Computed values

[HSE06] Ir₂S₃(100) surface in Pbcn, terminated by S over Ir, from the bulk band edges: E_vac − E_VBM = 5.6 eV